Ir(111) (clean surface), ordered monolayer of the thiol C12H10S (R-SH → RS* + ½ H2, R = biphenyl-4-yl), 4.49 molecules per nm², 2 per cell by r2SCAN+rVV10 on rev-vdW-DF2 geometries (remark: not checked against measurements) => WF of the uncoated surface 5.64 eV